First-principles data

| Compound | Space group | Case | Functional | E$_{surf}$ [J/m²] |
|---|---|---|---|---|
| orthorhombic Al$_{2}$CaGa(001) surface | Pnma | thickness t = 5.6 Å | DFT (PBEsol) | 0.96 |